Calculated properties

Calculations on Nb$_{2}$CuAl (I4/mmm) with BLYP yield a density of states within about 0.2 eV of the Fermi level of 0.655 states/eV per atom and a mean Fermi velocity of 4.136 10⁵ m/s.
Calculations on Hf$_{2}$GeN (P6$_{3}$/mmc) with WC yield a density of states within about 0.2 eV of the Fermi level of 0.361 states/eV per atom.
Calculations on Pt$_{3}$Rh (P-6m2) (same cell size and shape as Pt$_{3}$Au) with HSEsol yield a density of states within about 0.2 eV of the Fermi level of 0.611 states/eV per atom, a spin polarisation near the Fermi level of -50.27 % and a largest spin moment on one atom of 1.639 μB.
With HSE06, we obtain for MgLaAgAu (R3m) a density of states within about 0.2 eV of the Fermi level of 0.628 states/eV per atom and a mean Fermi velocity of 5.829 10⁵ m/s.